According to PBEsol+D3, BP (boron phosphide) in P4₂/mnm, No. 136 (remark: doubtful: it includes the strain energy of another functional's geometry) has a ΔEf of -0.31 eV/atom. Experiment gives BP (cubic, F-43m) a formation enthalpy of -0.598 eV/atom (298 K).